Relaxed structures from a DFT study of these cases:
- interstitial N in Al3Ir (P63/mmc)
- the rearranged defect that began as N on Al's site in Al3Ir (P63/mmc)
- interstitial N next to a vacancy of Ir in Al3Ir (P63/mmc)

They can include metastable forms and reference structures, such as a clean host or a free molecule. Learned potentials proposed many of the starting structures, and made any amorphous part.

A periodic cell (Al144Ir48N), relaxed in r2SCAN:
193
Lattice="0 14.7977 0 -12.8152 -7.3988 0 0 0 15.4916" pbc="T T T"
Al -2.257 1.307 0.549
Al -12.799 -2.552 0.597
Al -8.562 -2.448 0.621
Al -6.401 1.206 0.615
Al -10.652 1.251 0.622
Al -12.781 4.818 0.632
Al -8.568 4.947 0.627
Al -4.244 4.94 0.615
Al -6.41 8.6 0.622
Al -2.161 8.639 0.621
Al -10.562 8.658 0.632
Al -4.188 12.36 0.597
Al -0.049 0.029 1.623
Ir -10.649 -1.216 1.939
Ir -6.401 -1.228 1.935
Al -12.806 -0.029 1.883
Al -4.249 -0.001 1.923
Ir -12.8 2.435 1.929
Ir -8.54 2.475 1.94
Ir -4.289 2.476 1.931
Al -6.411 3.701 1.898
Al -2.124 3.682 1.924
Ir -10.688 6.171 1.945
Ir -6.414 6.158 1.94
Ir -2.137 6.159 1.935
Ir -4.272 9.831 1.939
Ir -8.509 9.868 1.929
Al -6.378 11.105 1.883
Ir -12.757 -4.837 2.046
Al -10.633 -3.679 1.985
Al -8.528 0.012 1.959
Al -10.678 3.701 2.002
Al -8.544 7.398 2.003
Al -4.275 7.379 1.959
Al -2.13 11.047 1.986
Ir -2.189 13.466 2.045
Al -10.784 -6.193 3.248
Al -2.035 1.175 3.206
Al -6.388 1.257 3.248
Al -4.283 4.905 3.248
Al -0.028 12.436 3.248
Al -8.498 -2.471 3.256
Al -4.286 -2.474 3.25
Al -10.7 1.213 3.256
Al -8.521 4.919 3.263
Al 0 4.948 3.251
Al -2.109 8.595 3.256
Al -6.4 8.66 3.256
Al -10.659 -1.248 4.49
Al -6.398 -1.211 4.491
Al -2.175 -1.245 4.533
Al -8.558 2.449 4.49
Al -4.212 2.432 4.468
Al -12.811 2.513 4.478
Al -0.01 2.506 4.534
Al -2.15 6.146 4.492
Al -10.658 6.154 4.494
Al -6.4 6.187 4.49
Al -8.582 9.838 4.478
Al -4.249 9.856 4.49
Ir -10.682 -6.169 5.821
Al -10.676 -3.697 5.833
Ir -12.813 -2.457 5.825
Ir -8.54 -2.466 5.81
Al -12.812 0.008 5.775
Al -8.54 -0.001 5.824
Al -4.273 -0.003 5.836
Al 0.001 0 5.78
Ir -10.674 1.232 5.813
Ir -6.404 1.231 5.803
Ir -2.132 1.231 5.794
Al -10.678 3.699 5.826
Al -6.404 3.697 5.761
Al -2.134 3.702 5.837
Ir -8.541 4.931 5.817
Ir -4.269 4.931 5.803
Al -8.543 7.398 5.827
Al -4.269 7.397 5.824
Ir -6.404 8.628 5.813
Ir -2.134 8.629 5.81
Al -6.412 11.092 5.775
Al -2.136 11.094 5.834
Ir -4.279 12.325 5.825
Ir 0.001 12.335 5.821
Al -12.804 -4.946 7.14
Al -6.41 -1.253 7.13
Al -10.695 -1.216 7.129
Al -12.813 2.449 7.122
Al -8.531 2.48 7.128
Al -4.302 2.483 7.098
Al -6.413 6.148 7.128
Al -10.695 6.175 7.132
Al -2.12 6.179 7.13
Al -8.528 9.872 7.122
Al -4.294 9.87 7.128
Al -2.118 13.562 7.14
Al -2.165 1.25 8.33
Al -12.814 -2.475 8.371
Al -8.56 -2.461 8.366
Al -10.67 1.249 8.369
Al -6.409 1.227 8.36
Al -12.813 4.91 8.375
Al -8.563 4.944 8.373
Al -4.267 4.936 8.36
Al -10.659 8.641 8.375
Al -6.417 8.616 8.369
Al -2.149 8.644 8.366
Al -4.264 12.334 8.371
Al -0.009 0.005 9.647
Ir -4.284 2.473 9.634
Ir -8.544 -4.927 9.677
Al -10.678 -3.696 9.694
Al -6.407 -3.695 9.662
Ir -10.679 -1.231 9.682
Ir -6.408 -1.227 9.686
Ir -2.139 -1.235 9.68
Al -8.547 0.004 9.688
Al -4.278 0.004 9.687
Ir -8.551 2.47 9.685
Ir 0 2.47 9.68
Al -10.689 3.705 9.709
Al -6.418 3.706 9.662
Al -2.142 3.702 9.687
Ir -10.694 6.174 9.691
Ir -6.414 6.171 9.685
Ir -2.141 6.163 9.686
Al -8.553 7.404 9.71
Al -4.277 7.4 9.687
Al -0.004 7.396 9.662
Ir -4.274 9.863 9.682
Ir -0.005 9.862 9.677
Al -2.139 11.096 9.695
Al -2.136 1.232 10.915
Al -10.729 -6.158 11.01
Al -8.527 -2.465 11.006
Al -4.271 -2.465 11.002
Al -10.706 1.223 11.006
Al -6.424 1.251 11.003
Al -8.544 4.933 11.012
Al -4.296 4.938 11.003
Al 0 4.931 11.002
Al -2.129 8.616 11.007
Al -6.411 8.66 11.006
Al -0.031 12.37 11.01
Al -8.593 -4.94 12.232
Al -10.674 -1.253 12.241
Al -6.393 -1.21 12.245
Al -8.574 2.453 12.241
Al -4.26 2.46 12.194
Al -2.148 6.14 12.246
Al -6.412 6.198 12.241
Al -4.252 9.871 12.241
Al -0.019 9.912 12.233
Al -2.182 -1.173 12.288
Al -0.076 2.476 12.288
Al -10.695 6.175 12.259
Ir -2.308 1.332 13.332
Al -6.433 -3.713 13.498
Ir -12.807 -2.406 13.535
Al -6.409 3.7 13.483
Al -0.001 7.427 13.498
Ir -4.32 12.294 13.534
Al -10.721 -3.709 13.605
Ir -8.565 -2.478 13.559
Al -8.554 -0.012 13.569
Al -0.035 0.021 13.623
Ir -10.676 1.241 13.556
Ir -6.435 1.227 13.562
Al -10.677 3.701 13.574
Ir -12.805 4.916 13.55
Ir -8.543 4.932 13.56
Ir -4.28 4.959 13.562
Al -8.543 7.396 13.574
Al -4.267 7.413 13.569
Ir -10.66 8.632 13.55
Ir -6.413 8.625 13.556
Ir -2.137 8.656 13.559
Al -2.148 11.14 13.606
Al -4.281 -0.031 13.669
Al -2.114 3.721 13.673
Al -4.329 2.499 14.826
Al -8.506 -4.909 14.86
Al -6.411 -1.278 14.878
Al -10.71 -1.217 14.875
Al -8.518 2.478 14.874
Al -6.405 6.137 14.874
Al -10.691 6.172 14.888
Al -2.099 6.192 14.878
Al -0.001 9.82 14.86
Al -4.302 9.883 14.875
Al -1.956 -1.121 14.979
Al -0.004 2.257 14.979
N -0.686 0.398 15.366

A periodic cell (Al144Ir48N), relaxed in r2SCAN:
193
Lattice="0 14.7977 0 -12.8152 -7.3988 0 0 0 15.4916" pbc="T T T"
N 0 0.791 0.126
Al -10.865 -6.266 0.513
Al -1.95 1.133 0.513
Al -8.503 -2.485 0.614
Al -4.311 -2.487 0.631
Al -10.703 1.216 0.618
Al -6.406 1.268 0.617
Al -8.504 4.911 0.631
Al -4.312 4.914 0.614
Al -2.113 8.615 0.618
Al -6.409 8.667 0.617
Al 0 12.344 0.604
Al 0 4.998 0.665
Al -10.649 -3.708 1.821
Al -2.166 3.691 1.821
Ir -10.66 -1.212 1.93
Ir -6.387 -1.22 1.932
Al -8.528 0.003 1.923
Al -4.242 0.031 1.886
Al 0 0.041 1.869
Ir -8.552 2.467 1.935
Al -10.682 3.698 1.918
Ir -10.67 6.149 1.942
Ir -6.428 6.178 1.932
Ir -2.155 6.186 1.93
Al -8.573 7.43 1.886
Al -4.287 7.402 1.923
Ir -4.263 9.866 1.935
Ir 0 9.865 1.931
Al -2.133 11.097 1.918
Ir -2.145 13.548 1.942
Al -6.383 -3.684 1.994
Ir -4.329 2.489 1.957
Al -6.432 3.715 1.994
Al 0 7.4 2.008
Ir -8.487 9.888 1.957
Ir 0 2.665 2.159
Al -10.708 -6.095 3.204
Al -8.571 -2.468 3.246
Al -2.107 1.303 3.204
Al -4.244 4.931 3.246
Al 0 12.35 3.232
Al -4.241 -2.427 3.259
Al -6.393 1.219 3.251
Al -10.653 1.253 3.251
Al 0 4.919 3.297
Al -8.574 4.972 3.259
Al -6.422 8.618 3.251
Al -2.162 8.652 3.251
Al -8.545 -4.933 4.49
Al -10.687 -1.21 4.488
Al -6.417 -1.247 4.485
Al -2.118 -1.187 4.482
Al -8.521 2.484 4.485
Al -4.27 2.466 4.49
Al -10.697 6.212 4.482
Al -6.398 6.152 4.485
Al -2.128 6.189 4.488
Al -4.294 9.883 4.485
Al 0 9.866 4.479
Al 0 2.466 4.576
Ir -10.676 -6.164 5.812
Al -10.68 -3.692 5.804
Al -6.412 -3.698 5.829
Ir -8.548 -2.463 5.806
Ir -4.277 -2.463 5.814
Al -8.545 0.005 5.804
Al -4.275 0.001 5.797
Al 0 0.011 5.844
Ir -10.678 1.241 5.806
Ir -6.41 1.234 5.81
Ir -2.139 1.235 5.812
Al -10.679 3.71 5.782
Al -6.403 3.701 5.829
Al -2.135 3.706 5.804
Ir -8.539 4.936 5.814
Ir -4.267 4.936 5.806
Al -8.54 7.4 5.797
Al -4.27 7.403 5.804
Al 0 7.411 5.829
Ir -6.405 8.633 5.81
Ir -2.137 8.64 5.806
Al -2.136 11.109 5.782
Ir 0 12.348 5.801
Ir 0 4.947 5.858
Al -10.674 -1.235 7.131
Al -6.404 -1.216 7.125
Al -8.562 2.466 7.123
Al -4.265 2.461 7.12
Al -10.661 6.152 7.117
Al -6.411 6.183 7.125
Al -2.142 6.164 7.131
Al -8.55 9.86 7.12
Al -4.253 9.865 7.123
Al 0 9.887 7.118
Al -2.154 13.551 7.117
Al 0 2.5 7.162
Al -8.525 -2.474 8.361
Al -10.697 1.229 8.364
Al -2.13 1.216 8.352
Al -6.414 1.255 8.363
Al -8.53 4.922 8.37
Al -4.291 4.925 8.361
Al 0 4.967 8.394
Al -10.686 8.615 8.352
Al -2.118 8.627 8.364
Al -6.401 8.654 8.363
Al -4.285 12.321 8.37
Al 0 12.35 8.359
Al -10.676 -3.7 9.655
Ir -10.679 -1.237 9.688
Ir -6.41 -1.236 9.682
Ir -2.132 -1.232 9.671
Al -8.544 -0.003 9.667
Al -4.275 -0.001 9.658
Al 0 -0.001 9.712
Ir -8.545 2.461 9.679
Ir -4.281 2.469 9.667
Ir 0 2.461 9.697
Al -10.68 3.698 9.665
Al -6.416 3.7 9.717
Al -2.139 3.699 9.655
Ir -10.683 6.167 9.671
Ir -6.406 6.163 9.682
Ir -2.136 6.162 9.688
Al -8.54 7.397 9.658
Al -4.271 7.396 9.667
Al 0 7.395 9.73
Ir -8.535 9.868 9.667
Ir -4.27 9.86 9.679
Ir 0 9.863 9.674
Al -6.399 11.099 9.717
Al -2.135 11.097 9.665
Al -10.649 -6.138 10.958
Al -8.567 -2.463 11
Al -10.657 1.237 11.002
Al -6.405 1.209 11.002
Al -2.166 1.261 10.958
Al -4.248 4.935 11
Al 0 4.864 11.024
Al -8.586 4.953 11.014
Al -6.41 8.608 11.002
Al -2.158 8.636 11.002
Al 0 12.307 10.998
Al -4.229 12.351 11.014
Al -8.53 -4.924 12.241
Al -6.426 -1.275 12.236
Al -10.709 -1.238 12.244
Al -2.06 -1.157 12.244
Al -8.515 2.474 12.236
Al -4.285 2.474 12.241
Al -6.389 6.124 12.236
Al -10.755 6.242 12.244
Al -2.106 6.161 12.244
Al 0 9.839 12.229
Al -4.3 9.873 12.236
Al 0 2.35 12.285
Ir -2.248 1.231 13.446
Ir -10.567 8.629 13.446
Al -8.562 -0.007 13.533
Al -4.313 -0.03 13.506
Al -10.681 3.699 13.489
Al -8.502 7.369 13.506
Al -4.253 7.392 13.533
Al -2.134 11.098 13.489
Ir 0 12.342 13.546
Al -10.69 -3.719 13.568
Ir -8.551 -2.469 13.557
Ir -10.689 1.235 13.552
Ir -6.438 1.216 13.553
Al -6.387 3.677 13.609
Al -2.126 3.68 13.568
Ir -8.524 4.904 13.563
Ir -4.264 4.93 13.557
Ir 0 4.953 13.561
Al 0 7.403 13.593
Ir -6.378 8.615 13.553
Ir -2.127 8.634 13.552
Al -6.428 11.076 13.609
Ir -4.292 12.303 13.563
Al 0 0.057 13.868
Al -10.659 -1.253 14.877
Al -6.414 -1.208 14.871
Al -4.205 2.409 14.895
Al -8.572 2.452 14.87
Al 0 2.607 14.942
Al -10.597 6.078 14.86
Al -2.156 6.146 14.877
Al -6.401 6.191 14.871
Al -8.61 9.807 14.895
Al -4.243 9.851 14.87
Al 0 9.894 14.864
Al -2.218 13.477 14.86

A periodic cell (Al144Ir48N), relaxed in r2SCAN:
193
Lattice="0 14.7977 0 -12.8152 -7.3988 0 0 0 15.4916" pbc="T T T"
N -11.366 -4.095 0.126
Al -10.686 -5.955 0.513
Al -12.636 -2.576 0.513
Al -8.555 -2.473 0.604
Al -4.269 -2.438 0.618
Al -6.381 1.221 0.618
Al -10.681 1.278 0.631
Al -12.778 4.907 0.614
Al -8.574 4.916 0.617
Al -4.276 4.977 0.614
Al -6.37 8.609 0.631
Al -2.165 8.613 0.617
Al -2.192 1.2 0.665
Al -2.143 3.73 1.819
Al -12.793 7.376 1.821
Al -10.715 -3.72 1.869
Al -6.408 -3.696 1.918
Ir -10.669 -1.217 1.942
Ir -6.407 -1.233 1.931
Al -8.541 -0.002 1.917
Ir -8.54 2.458 1.935
Ir -4.299 2.472 1.93
Al -6.418 3.711 1.923
Ir -6.429 6.177 1.932
Al -8.586 7.409 1.886
Al -0.012 7.358 1.887
Ir -0.001 9.841 1.933
Ir -8.524 9.866 1.942
Ir -4.277 9.872 1.935
Al -2.131 11.084 1.923
Ir -2.144 13.538 1.93
Al -4.273 -0.001 2.009
Al -10.68 3.671 1.994
Ir -10.671 6.105 1.957
Ir -2.184 6.204 1.957
Al -4.297 7.412 1.994
Ir -0.171 2.367 2.16
Al -10.754 -6.176 3.204
Al -8.56 -2.475 3.232
Al -4.256 4.909 3.246
Al -0.047 4.872 3.204
Al -0.013 12.356 3.246
Al -10.698 1.186 3.259
Al -6.438 1.246 3.251
Al -2.124 1.24 3.297
Al -8.538 4.953 3.251
Al -6.458 8.639 3.259
Al -2.116 8.626 3.251
Al -4.276 12.299 3.251
Al -8.593 -4.94 4.482
Al -10.711 -1.272 4.482
Al -6.408 -1.234 4.479
Al -2.16 -1.238 4.488
Al -4.288 2.448 4.488
Al -12.808 2.482 4.485
Al -8.57 2.477 4.485
Al -10.68 6.167 4.49
Al -6.391 6.164 4.485
Al -2.135 6.165 4.49
Al -4.276 9.837 4.485
Al 0.001 2.466 4.576
Al -10.689 -3.705 5.844
Al -6.417 -3.705 5.782
Ir -8.558 -2.475 5.801
Ir -4.279 -2.471 5.806
Al -8.553 -0.006 5.782
Al -4.282 -0.006 5.829
Al -0.006 -0.003 5.804
Ir -10.684 1.236 5.814
Ir -6.415 1.23 5.806
Al -10.683 3.702 5.829
Al -6.411 3.695 5.804
Al -2.142 3.695 5.804
Ir -8.543 4.93 5.81
Ir -4.272 4.927 5.806
Ir -0.003 4.935 5.812
Al -8.543 7.395 5.797
Al -4.271 7.394 5.829
Al -0.003 7.401 5.797
Ir -10.679 8.628 5.812
Ir -6.408 8.626 5.814
Ir -2.138 8.634 5.81
Al -2.141 11.098 5.804
Ir -0.005 12.334 5.806
Ir -2.149 1.226 5.858
Al -10.676 -1.211 7.117
Al -6.427 -1.244 7.118
Al -8.534 2.45 7.123
Al -4.273 2.472 7.131
Al -10.678 6.174 7.12
Al -6.425 6.16 7.125
Al -2.128 6.163 7.12
Al -8.523 9.856 7.117
Al -4.281 9.881 7.123
Al -0.013 9.853 7.125
Al -2.131 13.561 7.131
Al -0.029 2.45 7.162
Al -10.668 -6.152 8.352
Al -12.798 -2.463 8.352
Al -8.559 -2.475 8.359
Al -4.277 -2.448 8.364
Al -6.395 1.22 8.364
Al -2.166 1.216 8.394
Al -10.677 1.25 8.37
Al -12.799 4.92 8.362
Al -8.559 4.916 8.363
Al -4.275 4.953 8.361
Al -6.392 8.626 8.37
Al -2.158 8.627 8.363
Ir -12.811 -4.93 9.697
Ir -8.546 -4.93 9.671
Al -10.679 -3.699 9.712
Al -6.407 -3.698 9.665
Ir -10.678 -1.237 9.671
Ir -6.405 -1.232 9.674
Ir -2.133 -1.231 9.688
Al -8.542 0 9.665
Al -4.268 0.002 9.73
Ir -12.814 2.469 9.682
Ir -8.538 2.467 9.678
Ir -4.269 2.468 9.688
Al -10.676 3.692 9.717
Al -6.404 3.7 9.668
Al -2.137 3.702 9.655
Ir -10.678 6.156 9.667
Ir -6.404 6.165 9.682
Ir -2.143 6.172 9.667
Al -12.813 7.397 9.655
Al -8.54 7.396 9.658
Al -4.277 7.406 9.717
Al -0.001 7.403 9.658
Ir -4.269 9.869 9.679
Al -2.133 11.1 9.667
Al -8.522 -2.454 10.998
Al -10.675 1.186 11.014
Al -6.422 1.25 11.002
Al -2.077 1.268 11.024
Al -8.524 4.947 11.002
Al -4.262 4.911 11
Al -0.04 4.944 10.958
Al -10.688 8.592 10.958
Al -2.114 8.642 11.002
Al -6.446 8.659 11.014
Al -4.264 12.31 11.002
Al -0.014 12.351 11
Al -8.648 -4.905 12.244
Al -10.708 -1.337 12.244
Al -6.385 -1.22 12.229
Al -2.147 -1.205 12.244
Al -4.253 2.443 12.244
Al -12.788 2.503 12.236
Al -8.565 2.487 12.236
Al -10.68 6.15 12.241
Al -6.362 6.17 12.236
Al -2.15 6.173 12.241
Al -4.265 9.837 12.236
Al -12.714 -4.874 12.285
Ir -0.054 5.031 13.446
Ir -10.62 8.537 13.446
Al -6.408 -3.698 13.489
Ir -8.553 -2.471 13.546
Al -8.543 -0.001 13.488
Al -12.81 0.051 13.506
Al -6.392 3.687 13.533
Al -8.497 7.378 13.506
Al -2.139 11.118 13.533
Al -12.803 -7.38 13.569
Ir -4.278 -2.459 13.552
Al -4.275 -0.002 13.593
Ir -6.405 1.224 13.552
Ir -2.154 1.223 13.561
Ir -10.665 1.265 13.563
Al -10.671 3.728 13.609
Al -2.114 3.7 13.568
Ir -8.514 4.915 13.553
Ir -4.266 4.928 13.557
Al -4.242 7.392 13.609
Ir -6.373 8.629 13.563
Ir -2.136 8.667 13.553
Ir -0.001 12.339 13.557
Al -10.728 -3.728 13.869
Al -6.433 -1.247 14.864
Al -10.644 -1.118 14.86
Al -8.517 2.448 14.87
Al -0.123 2.398 14.942
Al -4.264 2.494 14.877
Al -6.426 6.147 14.871
Al -2.053 6.137 14.895
Al -10.662 6.252 14.895
Al -8.427 9.837 14.86
Al -4.274 9.897 14.87
Al -0.025 9.858 14.871
Al -2.108 13.557 14.877

A periodic cell (Al143Ir48N), relaxed in r2SCAN:
192
Lattice="0 14.7977 0 -12.8152 -7.3988 0 0 0 15.4916" pbc="T T T"
N 0 0.938 0.322
Al -1.997 0.993 0.464
Al -10.914 1.346 0.488
Al -10.818 8.392 0.464
Al -1.901 8.745 0.488
Al -8.508 -2.474 0.611
Al -4.316 -2.449 0.628
Al -6.421 1.289 0.608
Al -4.307 4.925 0.611
Al -8.499 4.95 0.628
Al 0 4.99 0.601
Al -6.395 8.688 0.608
Al -10.711 3.764 1.653
Al -2.104 11.163 1.653
Al -10.642 -3.77 1.811
Al -2.173 3.629 1.811
Al 0 14.609 1.821
Ir -10.681 -1.309 1.927
Ir -6.464 -1.192 1.929
Al -8.616 0.029 1.86
Al -4.337 0.058 1.927
Ir -4.364 2.508 1.949
Ir -2.134 6.089 1.927
Ir -6.351 6.207 1.929
Al -4.199 7.428 1.86
Al -8.478 7.456 1.927
Ir -8.451 9.906 1.949
Al -6.374 -3.651 2.002
Ir -2.254 -1.15 2.018
Ir -8.544 2.489 1.954
Ir 0 2.534 2.025
Al -6.442 3.748 2.002
Ir -10.561 6.249 2.018
Al 0 7.336 1.992
Ir 0 9.773 2.048
Ir -4.271 9.888 1.954
Al 0 12.248 3.07
Al -8.585 -2.453 3.239
Al -6.462 1.229 3.243
Al -2.142 1.229 3.193
Al -10.68 1.307 3.188
Al 0 4.84 3.232
Al -4.23 4.946 3.239
Al -10.673 8.627 3.193
Al -6.353 8.628 3.243
Al -2.135 8.705 3.188
Al -8.63 4.94 3.261
Al -4.185 12.339 3.261
Al -6.406 -1.257 4.47
Al -10.716 -1.198 4.455
Al 0 2.41 4.493
Al -8.555 2.475 4.49
Al -4.29 2.463 4.471
Al -6.41 6.141 4.47
Al -10.744 6.175 4.5
Al -2.099 6.201 4.455
Al -8.525 9.862 4.471
Al -4.261 9.874 4.49
Al 0 9.867 4.522
Al -2.071 13.574 4.5
Ir -10.682 -6.162 5.812
Al -10.679 -3.695 5.762
Ir -8.541 -2.47 5.808
Al -8.542 -0.005 5.785
Al -4.266 -0.005 5.782
Al 0 0.002 5.848
Ir -10.669 1.239 5.807
Ir -6.406 1.226 5.81
Ir -2.133 1.237 5.812
Al -10.681 3.706 5.788
Al -6.407 3.694 5.825
Al -2.136 3.703 5.762
Ir -8.538 4.926 5.83
Ir -4.274 4.929 5.808
Ir 0 4.937 5.797
Al -8.549 7.393 5.782
Al -4.273 7.394 5.785
Al 0 7.409 5.825
Ir -6.409 8.625 5.81
Ir -2.146 8.638 5.807
Al -6.408 11.093 5.825
Al -2.134 11.105 5.788
Ir -4.277 12.325 5.83
Ir 0 12.337 5.797
Al -8.557 -4.937 7.109
Al -10.662 -1.249 7.1
Al -6.404 -1.219 7.119
Al -2.164 -1.245 7.127
Al -8.556 2.461 7.123
Al -4.258 2.462 7.109
Al 0 2.498 7.112
Al -10.651 6.154 7.127
Al -6.411 6.18 7.119
Al -2.153 6.15 7.1
Al -4.259 9.86 7.123
Al 0 9.881 7.142
Al -10.695 -6.172 8.353
Al -8.523 -2.475 8.366
Al -4.291 -2.478 8.384
Al -10.687 1.216 8.358
Al -2.12 1.227 8.353
Al -6.407 1.253 8.367
Al -8.524 4.921 8.384
Al -4.292 4.924 8.366
Al 0 4.957 8.356
Al -2.128 8.615 8.358
Al -6.408 8.652 8.367
Al 0 12.358 8.359
Al -10.674 -3.705 9.656
Al -6.397 -3.693 9.727
Ir -10.679 -1.244 9.651
Ir -6.411 -1.229 9.68
Ir -2.14 -1.228 9.679
Al -8.55 0.002 9.673
Al -4.278 0.001 9.666
Ir -8.549 2.469 9.676
Ir -4.286 2.47 9.658
Ir 0 2.464 9.657
Al -10.687 3.704 9.668
Al -6.418 3.706 9.727
Al -2.142 3.694 9.656
Ir -10.675 6.171 9.679
Ir -6.405 6.17 9.68
Ir -2.136 6.155 9.651
Al -8.537 7.4 9.666
Al -4.266 7.401 9.673
Al 0 7.392 9.712
Ir -8.53 9.869 9.658
Ir -4.266 9.868 9.676
Ir 0 9.861 9.698
Al -2.128 11.102 9.668
Al 0 14.795 9.722
Al -8.556 -2.451 11.013
Al -6.415 1.215 11.01
Al -2.167 1.233 10.967
Al -10.698 1.272 10.983
Al -8.627 4.948 11.028
Al -4.259 4.948 11.013
Al 0 4.89 10.998
Al -10.648 8.631 10.967
Al -6.4 8.614 11.01
Al -2.117 8.671 10.983
Al -4.189 12.346 11.028
Al 0 12.312 10.991
Al -6.35 -1.273 12.243
Al -10.733 -1.176 12.223
Al 0 2.37 12.232
Al -4.286 2.465 12.241
Al -6.465 6.126 12.243
Al -2.082 6.223 12.223
Al -8.53 9.863 12.241
Al -2.055 -1.177 12.349
Al -8.56 2.472 12.253
Al -10.76 6.222 12.349
Al -4.255 9.871 12.253
Al 0 9.87 12.403
Ir -10.631 -6.043 13.449
Ir -2.184 1.356 13.449
Al -10.684 -3.626 13.51
Al -8.479 -0.029 13.504
Ir -10.581 1.148 13.479
Ir -6.355 1.189 13.549
Al -2.131 3.772 13.51
Ir 0 5.022 13.533
Al -4.336 7.37 13.504
Ir -2.234 8.547 13.479
Ir -6.46 8.588 13.549
Ir 0 12.445 13.461
Ir -8.501 -2.476 13.554
Al -4.194 -0.036 13.611
Al -6.416 3.655 13.604
Ir -8.539 4.898 13.563
Ir -4.314 4.922 13.554
Al -8.621 7.362 13.611
Al -6.4 11.054 13.604
Ir -4.276 12.297 13.563
Al -10.714 3.606 13.692
Al 0 7.511 13.715
Al -2.101 11.005 13.692
Al 0 0.105 13.918
Al 0 2.616 14.836
Al -8.626 -4.959 14.889
Al -10.636 -1.188 14.869
Al -6.396 -1.21 14.868
Al -8.609 2.447 14.903
Al -4.189 2.44 14.889
Al -6.42 6.189 14.868
Al -2.179 6.211 14.869
Al -4.207 9.846 14.903
Al -10.847 5.755 15.061
Al -1.968 13.154 15.061
Al 0 11.011 15.438
